First-principles data

Crystal; Symmetry; Case; Method; Remark; Bulk elastic modulus [GPa]
Ta3LiO8; P21/c, No. 14; -; MACE-MPA-0 (machine-learned potential); -; 98
Cu6Pt; R-3, No. 148; cell parameters taken from NiCu6; PET-OMat-S (machine-learned potential); -; 221
NiPtCo2; P4/mmm, No. 123; -; EAM (force field); -; 198
Ta3NbSn2Se12; P1; -; MACE-MPA-0 (machine-learned potential); doubtful: it relaxed to a cell whose proportions differ from the given one's by over 8%; 11
SrPbPBr; R3m, No. 160; cell parameters taken from BaSrPBr; PET-OMat-S (machine-learned potential); -; 9
Zn2CaS3; C2/m, No. 12; -; PBEsol; -; 79
Ge4STe3; R3m, No. 160; -; r2SCAN; -; 35
In3BP2As2; Cmm2; -; PET-OMat-S (machine-learned potential); -; 65